Crystal, Space group, Case, Theory, Remark, Result
4H-SiC, -, "silicon–vacancy defect pair (Si_C–V_C), 4H polytype, charge state -1, S = 1/2, both on quasi-cubic C sites, approximately C1 symmetry", DD-PBE0 on HSE06 geometries, -, sum of C atomic spin populations 0.28 electrons; sum of Si atomic spin populations 0.71 electrons
β-Si3N4, "P63/m, #176", "carbon–phosphorus defect pair (C_N–P_Si), S = 1/2 center of charge -1 and roughly Cs symmetry, on the N site coordinated by 3 Si at 1.74 Å on average", HSE06 hybrid DFT, this charge is never the stable one, sum of C atomic spin populations 0.02 electrons; sum of N atomic spin populations 0.42 electrons; sum of P atomic spin populations 0.40 electrons; sum of Si atomic spin populations 0.16 electrons